Within r²SCAN, Sc8Ru2Al (space group Imm2) (remark: metallic, and in good metals electrons carry most of the heat) is found to have a B/G ratio of 3.06, a speed of sound (longitudinal) of 5.28 km s⁻¹, a shear wave velocity of 2.52 km s⁻¹, an average acoustic velocity of 2.83 km s⁻¹, a Debye temperature θ$_{D}$ of 306 K and a minimal lattice thermal conductivity (k$_{min}$) of 0.76 W/m-K.